Calculated properties

Formula; Space group; System; Functional; Remark; Result
wurtzite aluminum nitride; P6₃mc, hexagonal; Be-Zn pair (BeAl–ZnAl), charge +1, spin 3/2, about Cs symmetry, nucleus: N with 3 Al at 1.90 to 1.93 Å and 1 Zn at 2.11 Å, 5.29 Å from the atom with the most spin; r2SCAN on HSE06 geometries; "a lower, rearranged state exists; a state with opposed spins is lower; the ground state is unsure; in a test radical the isotropic part was over 25% off the all-electron value"; "isotropic part of the nitrogen-14 hyperfine tensor 9.12 MHz; nitrogen-14 anisotropic hyperfine parameter (A∥ − a)/2 7.58 MHz"
c-boron nitride; -; Si-Si pair (SiB–SiB), charge +1, spin 1/2, about C2v symmetry, nucleus: N with 2 B at 1.52 Å and 2 Si at 1.71 Å, 1.71 Å from the atom with the most spin; HSE06; -; "isotropic part of the nitrogen-14 hyperfine tensor 40.7 MHz; nitrogen-14 anisotropic hyperfine parameter (A∥ − a)/2 4.34 MHz; ¹⁴N quadrupole coupling constant e²qQ/h -0.92 MHz; nuclear quadrupole coupling asymmetry η 0.76; atomic spin population (Voronoi partitioning) 0.090 electrons; integrated s spin density inside the atomic PAW sphere 0.013 electrons"